WSnS2Se2 (No. 160) (at 3 GPa) was studied in rSCAN, where its D(E) averaged from about 0.2 eV below to about 0.2 eV above EF equals 0.132 states/eV per atom.
Within DFT (LDA), CrNbF6 (P4/mmm) (spins ferromagnetic) is found to have a D(E) averaged from about 0.2 eV below to about 0.2 eV above EF of 0.398 states/eV per atom, a spin polarisation of the electronic states near the Fermi level of -15.17 % and a largest on-site spin moment of 2.943 μB.
Within DFT (LDA), BaCuO2 (No. 129) is found to have a D(E) averaged from about 0.2 eV below to about 0.2 eV above EF of 0.644 states/eV per atom and a largest on-site spin moment of 0.000 μB.
Ru2B3 (No. 194) was studied in HISS, where its D(E) averaged from about 0.2 eV below to about 0.2 eV above EF equals 0.137 states/eV per atom.
Within DFT (r2SCAN), Cr4GeC2As (P-6m2) is found to have a D(E) averaged from about 0.2 eV below to about 0.2 eV above EF of 0.640 states/eV per atom, a spin polarisation of the electronic states near the Fermi level of 25.73 % and a largest on-site spin moment of 2.232 μB.
Within HSE03, YRu2NiGa4 (No. 166) (keeping the YCo2NiGa4 lattice) is found to have a D(E) averaged from about 0.2 eV below to about 0.2 eV above EF of 0.361 states/eV per atom.
NbCr5 (No. 65) was studied in revTPSS, where its D(E) averaged from about 0.2 eV below to about 0.2 eV above EF equals 0.635 states/eV per atom.
Within AM05, V4WC4N (No. 166) (keeping the Ti4WC4N lattice) is found to have a D(E) averaged from about 0.2 eV below to about 0.2 eV above EF of 0.594 states/eV per atom.
Within DFT (r2SCAN), TiNi6Ga (No. 123) (+3.6% [100]/[001] shear strain) is found to have a D(E) averaged from about 0.2 eV below to about 0.2 eV above EF of 0.759 states/eV per atom, a strain energy per atom of 6.285 meV atom⁻¹ and a σ_shear of 4.993 GPa.
Within TM, Ti6MoSb2 (No. 189) is found to have a D(E) averaged from about 0.2 eV below to about 0.2 eV above EF of 0.931 states/eV per atom.
AlB2-type TaB2 (P6/mmm) (-1% uniaxial strain along [0001]) was studied in MVS, where its D(E) averaged from about 0.2 eV below to about 0.2 eV above EF equals 0.342 states/eV per atom and its average band velocity magnitude at EF equals 8.571 10⁵ m/s.
Within r2SCAN+SOC, Ta3W2 (No. 139) is found to have a D(E) averaged from about 0.2 eV below to about 0.2 eV above EF of 0.867 states/eV per atom.
Within DFT-PBEsol, Hf2N (No. 141) (+2.4% [110] uniaxial strain) is found to have a D(E) averaged from about 0.2 eV below to about 0.2 eV above EF of 0.429 states/eV per atom, a strain energy per atom of 5.861 meV atom⁻¹ and a uniaxial stress (tension positive) of 5.182 GPa.
Within HSE06+D3(BJ), Nb2WS2Se4 (P3m1) is found to have a D(E) averaged from about 0.2 eV below to about 0.2 eV above EF of 0.384 states/eV per atom.
Within DFT-PBEsol, PbMn4Se2Te3 (No. 119) is found to have a D(E) averaged from about 0.2 eV below to about 0.2 eV above EF of 0.431 states/eV per atom, a spin polarisation of the electronic states near the Fermi level of -35.86 % and a largest on-site spin moment of 4.260 μB.
Within hybrid DFT (HSE06), BaYCu2Ge2 (No. 164) is found to have a D(E) averaged from about 0.2 eV below to about 0.2 eV above EF of 0.347 states/eV per atom.
Nb6CuAsP (P-6) was studied in DFT-PBEsol, where its D(E) averaged from about 0.2 eV below to about 0.2 eV above EF equals 0.882 states/eV per atom.
Within PBEsol+SOC, Mn3Ag2 (I4/mmm) is found to have a D(E) averaged from about 0.2 eV below to about 0.2 eV above EF of 0.859 states/eV per atom, a largest on-site spin moment of 3.582 μB and a magnitude of the largest atomic orbital magnetic moment of 0.004 μB.
TiV3C3 (No. 160) (biaxial ε∥ = +1.5%, (0001) plane) was studied in DFT (r2SCAN), where its D(E) averaged from about 0.2 eV below to about 0.2 eV above EF equals 0.679 states/eV per atom, its strain energy per atom equals 5.874 meV atom⁻¹ and its average in-plane normal stress (+ tensile, − compressive) equals 5.943 GPa.
Mg2IrCuO6 (No. 146) was studied in DFT-PBEsol, where its D(E) averaged from about 0.2 eV below to about 0.2 eV above EF equals 0.670 states/eV per atom.
Within GAM, Sc2SbTe (No. 166) is found to have a D(E) averaged from about 0.2 eV below to about 0.2 eV above EF of 0.529 states/eV per atom and an average band velocity magnitude at EF of 4.668 10⁵ m/s.
Within DFT (r2SCAN), RuCo4Ni (No. 38) is found to have a D(E) averaged from about 0.2 eV below to about 0.2 eV above EF of 0.894 states/eV per atom, a spin polarisation of the electronic states near the Fermi level of -35.15 % and a largest on-site spin moment of 1.893 μB.
Nb3Ru (No. 123) was studied in DFT (r2SCAN), where its D(E) averaged from about 0.2 eV below to about 0.2 eV above EF equals 0.512 states/eV per atom and its average band velocity magnitude at EF equals 5.817 10⁵ m/s.
WAs2 (No. 12) (biaxial ε∥ = +1.6%, (001) plane) was studied in DFT (r2SCAN), where its D(E) averaged from about 0.2 eV below to about 0.2 eV above EF equals 0.412 states/eV per atom, its strain energy per atom equals 7.176 meV atom⁻¹ and its average in-plane normal stress (+ tensile, − compressive) equals 4.132 GPa.
phi-AgIn2 (+0.5% [110] uniaxial strain) was studied in DFT (r2SCAN), where its D(E) averaged from about 0.2 eV below to about 0.2 eV above EF equals 0.380 states/eV per atom.
Within LAK, YTi2S4I (No. 123) (biaxial ε∥ = -2%, (001) plane) is found to have a D(E) averaged from about 0.2 eV below to about 0.2 eV above EF of 0.578 states/eV per atom.
Mn2Cu2N (No. 123) was studied in DFT (LDA), where its D(E) averaged from about 0.2 eV below to about 0.2 eV above EF equals 0.734 states/eV per atom, its spin polarisation of the electronic states near the Fermi level equals -12.30 % and its largest on-site spin moment equals 3.516 μB.
In3PbBi (No. 11) was studied in mBEEF (remark: doubtful), where its D(E) averaged from about 0.2 eV below to about 0.2 eV above EF equals 0.368 states/eV per atom.
Within WC, Rh3IrAl4 (No. 123) (at 2.5 GPa) is found to have a D(E) averaged from about 0.2 eV below to about 0.2 eV above EF of 0.295 states/eV per atom.
Within MGGAC, Hf2VTe6 (No. 12) is found to have a D(E) averaged from about 0.2 eV below to about 0.2 eV above EF of 0.255 states/eV per atom, a spin polarisation of the electronic states near the Fermi level of 36.97 % and a largest on-site spin moment of 1.824 μB.
Within DFT (r2SCAN), InSb (No. 194) (at 1 GPa) is found to have a D(E) averaged from about 0.2 eV below to about 0.2 eV above EF of 0.463 states/eV per atom and an enthalpy referenced to the rock salt (B1) polymorph of 33.01 meV atom⁻¹.
Within DFT (r2SCAN), La3Cd4 (No. 71) (remark: doubtful) is found to have a D(E) averaged from about 0.2 eV below to about 0.2 eV above EF of 0.920 states/eV per atom.